Computed values

(10-10) hcp nickel surface, film thickness 6.4 Å / DFT (PBEsol) / magnetization M: 0.67 μB per atom
Zn2TeSe (P-4m2, #115) / PET-MAD-S 1.6 (machine-learned potential) / mean atomic volume: 25.6 A^3/atom